DFT-r2SCAN predicts that rhombohedral EuFeF6 [#148] has a calculated density of 4.07 g/cm3, a signed distance to the hull of all other phases (positive above) of 71 meV atom⁻¹ and a cohesive energy per atom of 4.75 eV atom⁻¹.